r2SCAN gives CaFe6Ge6 (Immm) an average volume of calcium atoms by Bader partitioning of 11.7 Å^3, an average volume of iron atoms by Bader partitioning of 11.9 Å^3 and an average volume of germanium atoms by Bader partitioning of 17.0 Å^3. r2SCAN predicts that TmCuW2O8 (P2/c) has an average volume of thulium atoms by Bader partitioning of 12.2 Å^3, an average volume of copper atoms by Bader partitioning of 10.9 Å^3, an average volume of tungsten atoms by Bader partitioning of 9.1 Å^3 and an average volume of oxygen atoms by Bader partitioning of 12.7 Å^3. r2SCAN gives Hf2NbFe8Al (R3m) an average volume of hafnium atoms by Bader partitioning of 13.8 Å^3, an average volume of niobium atoms by Bader partitioning of 15.4 Å^3, an average volume of iron atoms by Bader partitioning of 13.8 Å^3 and an average volume of aluminum atoms by Bader partitioning of 11.7 Å^3. r2SCAN predicts that CuScSe2 (P2_1/c) has an average volume of copper atoms by Bader partitioning of 14.0 Å^3, an average volume of scandium atoms by Bader partitioning of 10.8 Å^3 and an average volume of selenium atoms by Bader partitioning of 29.2 Å^3. r2SCAN predicts that Ba2Au4Zn3Ge (P-4m2) has an average volume of barium atoms by Bader partitioning of 25.5 Å^3, an average volume of gold atoms by Bader partitioning of 26.9 Å^3, an average volume of zinc atoms by Bader partitioning of 15.9 Å^3 and an average volume of germanium atoms by Bader partitioning of 19.9 Å^3. r2SCAN+rVV10 gives C12H15ClN2OS (P-1) an average volume of carbon atoms by Bader partitioning of 9.2 Å^3, an average volume of hydrogen atoms by Bader partitioning of 6.6 Å^3, an average volume of oxygen atoms by Bader partitioning of 13.7 Å^3, an average volume of nitrogen atoms by Bader partitioning of 13.8 Å^3, an average volume of sulfur atoms by Bader partitioning of 25.4 Å^3 and an average volume of chlorine atoms by Bader partitioning of 32.0 Å^3. r2SCAN gives MnGaAl3 (Imma) an average volume of manganese atoms by Bader partitioning of 18.9 Å^3, an average volume of gallium atoms by Bader partitioning of 19.5 Å^3 and an average volume of aluminum atoms by Bader partitioning of 12.7 Å^3. r2SCAN+U gives Sr2CeYCu2RuO10 (I4mm) an average volume of strontium atoms by Bader partitioning of 16.3 Å^3, an average volume of cerium atoms by Bader partitioning of 14.8 Å^3, an average volume of yttrium atoms by Bader partitioning of 11.9 Å^3, an average volume of copper atoms by Bader partitioning of 9.6 Å^3, an average volume of ruthenium atoms by Bader partitioning of 9.4 Å^3 and an average volume of oxygen atoms by Bader partitioning of 12.2 Å^3. r2SCAN+rVV10 gives CdSn5Br12 (C2/m) an average volume of cadmium atoms by Bader partitioning of 17.2 Å^3, an average volume of tin atoms by Bader partitioning of 23.6 Å^3 and an average volume of bromine atoms by Bader partitioning of 37.8 Å^3. r2SCAN gives Y2ZrO5 (Pnma) an average volume of yttrium atoms by Bader partitioning of 11.8 Å^3, an average volume of zirconium atoms by Bader partitioning of 9.8 Å^3 and an average volume of oxygen atoms by Bader partitioning of 12.2 Å^3. r2SCAN gives Na2Au2SeS (Amm2) an average volume of sodium atoms by Bader partitioning of 10.2 Å^3, an average volume of gold atoms by Bader partitioning of 31.8 Å^3, an average volume of selenium atoms by Bader partitioning of 32.2 Å^3 and an average volume of sulfur atoms by Bader partitioning of 29.0 Å^3. r2SCAN predicts that Hf2Se3 (Cc) has an average volume of hafnium atoms by Bader partitioning of 13.9 Å^3 and an average volume of selenium atoms by Bader partitioning of 28.4 Å^3. r2SCAN+rVV10 predicts that KAu2UI8 (P-1) has an average volume of potassium atoms by Bader partitioning of 22.2 Å^3, an average volume of gold atoms by Bader partitioning of 29.7 Å^3, an average volume of uranium atoms by Bader partitioning of 20.6 Å^3 and an average volume of iodine atoms by Bader partitioning of 47.0 Å^3. r2SCAN gives K4U3TiN8 (C2) an average volume of potassium atoms by Bader partitioning of 19.0 Å^3, an average volume of uranium atoms by Bader partitioning of 16.5 Å^3, an average volume of titanium atoms by Bader partitioning of 9.2 Å^3 and an average volume of nitrogen atoms by Bader partitioning of 15.9 Å^3. r2SCAN+rVV10 predicts that Sr8Sb5Te (I-4) has an average volume of strontium atoms by Bader partitioning of 21.4 Å^3, an average volume of antimony atoms by Bader partitioning of 53.8 Å^3 and an average volume of tellurium atoms by Bader partitioning of 51.2 Å^3. r2SCAN gives Sr2Pd3Ag (P6_3/mmc) an average volume of strontium atoms by Bader partitioning of 18.4 Å^3, an average volume of palladium atoms by Bader partitioning of 22.8 Å^3 and an average volume of silver atoms by Bader partitioning of 21.4 Å^3. r2SCAN+rVV10 predicts that Tl2U3Te6 (C2/m) has an average volume of thallium atoms by Bader partitioning of 32.6 Å^3, an average volume of uranium atoms by Bader partitioning of 23.8 Å^3 and an average volume of tellurium atoms by Bader partitioning of 45.0 Å^3. r2SCAN predicts that La2Pt5Ge (Cm) has an average volume of lanthanum atoms by Bader partitioning of 20.4 Å^3, an average volume of platinum atoms by Bader partitioning of 22.6 Å^3 and an average volume of germanium atoms by Bader partitioning of 15.8 Å^3. r2SCAN gives In3VO7 (Cmcm) an average volume of indium atoms by Bader partitioning of 12.3 Å^3, an average volume of vanadium atoms by Bader partitioning of 6.0 Å^3 and an average volume of oxygen atoms by Bader partitioning of 12.7 Å^3. r2SCAN gives NaFeSe2 (C2/c) an average volume of sodium atoms by Bader partitioning of 10.6 Å^3, an average volume of iron atoms by Bader partitioning of 13.0 Å^3 and an average volume of selenium atoms by Bader partitioning of 37.5 Å^3. r2SCAN gives Pd2ZrSb (P6_3/mmc) an average volume of palladium atoms by Bader partitioning of 19.0 Å^3, an average volume of zirconium atoms by Bader partitioning of 14.6 Å^3 and an average volume of antimony atoms by Bader partitioning of 22.1 Å^3. r2SCAN gives Sc3Rh2Cu (P4/mmm) an average volume of scandium atoms by Bader partitioning of 10.6 Å^3, an average volume of rhodium atoms by Bader partitioning of 23.7 Å^3 and an average volume of copper atoms by Bader partitioning of 21.2 Å^3. r2SCAN predicts that CaYPdCu (Amm2) has an average volume of calcium atoms by Bader partitioning of 14.6 Å^3, an average volume of yttrium atoms by Bader partitioning of 18.2 Å^3, an average volume of palladium atoms by Bader partitioning of 31.1 Å^3 and an average volume of copper atoms by Bader partitioning of 26.7 Å^3. r2SCAN gives Tl2NpTa3O12 (R-3m) an average volume of thallium atoms by Bader partitioning of 34.5 Å^3, an average volume of neptunium atoms by Bader partitioning of 13.2 Å^3, an average volume of tantalum atoms by Bader partitioning of 9.0 Å^3 and an average volume of oxygen atoms by Bader partitioning of 15.3 Å^3. r2SCAN predicts that RuRhSn4 (I4/mcm) has an average volume of ruthenium atoms by Bader partitioning of 18.2 Å^3, an average volume of rhodium atoms by Bader partitioning of 19.3 Å^3 and an average volume of tin atoms by Bader partitioning of 20.4 Å^3. r2SCAN gives Ti2IrAu (P4/mmm) an average volume of titanium atoms by Bader partitioning of 10.0 Å^3, an average volume of iridium atoms by Bader partitioning of 21.3 Å^3 and an average volume of gold atoms by Bader partitioning of 22.3 Å^3. r2SCAN gives La8RuIr2Pt (P2/m) an average volume of lanthanum atoms by Bader partitioning of 31.0 Å^3, an average volume of ruthenium atoms by Bader partitioning of 36.8 Å^3, an average volume of iridium atoms by Bader partitioning of 39.4 Å^3 and an average volume of platinum atoms by Bader partitioning of 40.7 Å^3. r2SCAN predicts that Ta5Cr4Mn (P4/mmm) has an average volume of tantalum atoms by Bader partitioning of 15.9 Å^3, an average volume of chromium atoms by Bader partitioning of 13.3 Å^3 and an average volume of manganese atoms by Bader partitioning of 14.1 Å^3. r2SCAN gives Mg2PdIn2 (I4_1/amd) an average volume of magnesium atoms by Bader partitioning of 7.8 Å^3, an average volume of palladium atoms by Bader partitioning of 28.8 Å^3 and an average volume of indium atoms by Bader partitioning of 32.1 Å^3. r2SCAN+rVV10 gives C10H13ClN2O4S (C2/m) an average volume of carbon atoms by Bader partitioning of 9.0 Å^3, an average volume of hydrogen atoms by Bader partitioning of 5.7 Å^3, an average volume of oxygen atoms by Bader partitioning of 18.0 Å^3, an average volume of nitrogen atoms by Bader partitioning of 14.8 Å^3, an average volume of sulfur atoms by Bader partitioning of 5.3 Å^3 and an average volume of chlorine atoms by Bader partitioning of 31.9 Å^3. r2SCAN gives CaYGaGe (Amm2) an average volume of calcium atoms by Bader partitioning of 14.6 Å^3, an average volume of yttrium atoms by Bader partitioning of 18.6 Å^3, an average volume of gallium atoms by Bader partitioning of 30.4 Å^3 and an average volume of germanium atoms by Bader partitioning of 32.6 Å^3. r2SCAN gives La2Rh4GeSb3 (P-4m2) an average volume of lanthanum atoms by Bader partitioning of 22.0 Å^3, an average volume of rhodium atoms by Bader partitioning of 20.7 Å^3, an average volume of germanium atoms by Bader partitioning of 17.5 Å^3 and an average volume of antimony atoms by Bader partitioning of 22.0 Å^3.